Calculated properties

[r²SCAN] Pt2Te3 (R-3m, rhombohedral), sulfur atom occupying a tellurium lattice site (site 1 of 3), 16.7% S doping: density of states within about 0.4 eV of the Fermi level = 0.311 states/eV per atom